DFT results

compound & case & functional & remark & result \\
\hline
α-cristobalite SiO$_2$(101) surface with 4.9 single silanol groups per nm² & surface O atom (bonded to Si, and to Ru of the adsorbate; 0.3 Å below the adsorbate-free surface's top heavy atom) beside the adsorbed product of the step O-H* + Ru(EtCp)(dmpd) → O-Ru(dmpd)* + EtCpH (dmpd = 2,4-dimethylpentadienyl), surface coverage 0.61 nm⁻² & r2SCAN on r2SCAN+rVV10 geometries & the product may have lower forms & O Bader charge (ground state) -1.44 e; final-state Bader charge of O, including the core-hole charge -0.83 e \\
bare monoclinic HfO2(001) & surface O atom (bonded to Hf, and to O of the adsorbate; 0.7 Å above the adsorbate-free surface's top heavy atom) beside reacted O3 (split into O2 (on Hf) and O (on Hf and O)), coverage 0.95 per nm² & r2SCAN on r2SCAN+rVV10 geometries & the surface is metastable, as it has a lower form; other products may be lower & O Bader charge (ground state) -0.35 e \\